{"compound": "BaSc2Sn3", "space_group": "C2/m", "method": "r²SCAN", "density [g/cm³]": 5.34, "energy above competing phases [meV/atom]": 72, "cohesive energy [eV/atom]": 3.99, "states at Fermi level [per eV per atom]": 0.42}